Q: What does HSE06 give for CsKAuAs (Ama2)?
A: The ρ is 5.354 g/cm³, the mean NN distance is 3.025 Å, the a-axis length is 6.674 Å, the unit-cell edge length b is 7.772 Å, the unit-cell edge length c is 10.62 Å and the mean Cs-site bond distance (CN = 15) is 3.914 Å.

Task: estimate the B3PW91 result for Sn2Zn3Te5 (I-4m2).
Answer: calculated band-gap energy 0.97 eV

Q: What does GW (G₀W₀@r²SCAN) give for CuInAl<sub>2</sub>Ga<sub>2</sub>O<sub>8</sub> (Imm2) (remark: doubtful: a single step from semilocal orbitals may not be sound here)?
A: The calculated band-gap energy is 0.97 eV.

Q: What does r²SCAN give for Cd<sub>4</sub>Zn<sub>2</sub>Se<sub>2</sub>Te<sub>3</sub>S (P1) ((100) in-plane biaxial strain of +1%)?
A: The ΔE vs. the undeformed cell is 1.651 meV/atom and the average in-plane stress (tensile positive) is 0.899 GPa.

Task: estimate the HSE06 result for Ta4NbVN6 (P-6).
Answer: calculated band-gap energy 0.00 eV

Task: estimate the PET-OMAD-S (machine-learned potential) result for HfNi<sub>5</sub> (Cmmm) (+3% biaxial (100) strain at constant perpendicular cell length).
Answer: ΔE vs. the undeformed cell 25.61 meV/atom and average in-plane stress (tensile positive) 10.80 GPa

Q: What does MACE-MPA-0 (machine-learned potential) give for Mg<sub>4</sub>IrRhGe<sub>2</sub> (P-6m2)?
A: The wavenumber of the lowest-lying optical phonon at the Brillouin zone centre (negative if imaginary) is 78.38 cm⁻¹.

Q: What does r²SCAN give for Ba2BiNbO6 (C2/m) (+1.6% uniaxial strain along [001])?
A: The wavenumber of the lowest-lying optical phonon at the Brillouin zone centre (negative if imaginary) is -35.66 cm⁻¹, the average electronic part of the relative permittivity is 5.484 and the long-wavelength refractive index n<sub>∞</sub> averaged over polarisation directions is 2.342.

Task: estimate the PBEsol result for TiMo (Amm2).
Answer: electrical resistivity at 300 K 34.1 uOhm cm

Task: estimate the PBEsol result for InSnF<sub>5</sub> (Immm) ((001) in-plane biaxial strain of +0.75%).
Answer: calculated band-gap energy 1.95 eV

Task: estimate the mTASK result for CaCdZn<sub>2</sub>Te<sub>4</sub> (P-4m2).
Answer: calculated band-gap energy 2.54 eV

Task: estimate the PET-OMat-S (machine-learned potential) result for Ba<sub>2</sub>CrSbO<sub>6</sub> (Fm-3m) (remark: without LO-TO splitting).
Answer: ω<sub>max</sub>(Γ) 710 cm⁻¹